Calculated properties

formula; symmetry; system; theory; remark; result; expt.
CdO (cadmium oxide); #225; (110) facet, 20.3 Å film; rSCAN; doubtful: it includes the strain energy of another functional's geometry; E_surf 1.49 J/m2; CdO (Fm-3m): mean surface energy = 0.5 J/m² (rough surface enthalpy from heat of dissolution of powder, heat of solution calorimetry)
GeSi₁₁; #8; -; PW91; -; "computed width of the largest electronic gap close to EF 0.410 eV; computed highest occupied to lowest unoccupied eigenvalue gap 0.410 eV"; -
CsCl-type FeV; -; (110) facet, 16.1 Å film; PBEsol; -; total magnetic moment per atom 0.24 μ_B/atom; -
Na₅Cd₂As₃ (sodium cadmium arsenide); #139; barium dopant on a sodium site (11-fold site), 10% Ba; r2SCAN; -; mean density of states in a window of roughly ±0.4 eV centred on EF 0.163 states/eV per atom; -
Hf₂Ta₂NbC₅ (hafnium tantalum niobium carbide); #8; -; PBE; doubtful: it relaxed to a cell whose proportions differ from the given one's by over 8%; mean density of states in a window of roughly ±0.4 eV centred on EF 0.278 states/eV per atom; -
NbReS4; -; sheet; PBEsol; -; EA 4.41 eV; -
ordered Ta₀.₅Nb₀.₅; #65; (010) facet, 13.9 Å film; optB88-vdW; doubtful: it includes the strain energy of another functional's geometry; E_surf 2.42 J/m2; -
MnP-type NiSi; #62; (100) facet, 10.4 Å film; revPBE; -; mean density of states in a window of roughly ±0.2 eV centred on EF 0.397 states/eV per atom; -